First-principles data

We ran r²SCAN with HSE06 band edges on a substitutional Mn impurity at the Ti site ($\mathrm{Mn_{Ti}}$) in BaTi$_{5}$O$_{11}$ in P2$_{1}$/c (site 4e at 0.49 0.17 0.07, in the growth that favours it most) and found that its midgap formation energy is -0.05 eV.
We ran HSE06 hybrid DFT on PbTbCuSe$_{3}$ in Pnma (remark: 4f levels left out) and found that its calculated band gap with SOC is 1.71 eV and its calculated min. direct gap (incl. SOC) is 1.89 eV.
We ran r²SCAN+rVV10 on a SiC$_{2}$N$_{4}$ (111) (Pn$\bar{3}$m)/AcBr$_{3}$ (10$\bar{1}$0) (P6$_{3}$/m) junction and found that its ideal work of separation (W$_{sep}$) is 0.44 J m-2.
We ran r²SCAN shifted to the HSE06 gap on K$_{2}$FeS$_{2}$F in P$\bar{3}$m1 and found that its α$_{direct}$ at λ = 589 nm is 17 per μm.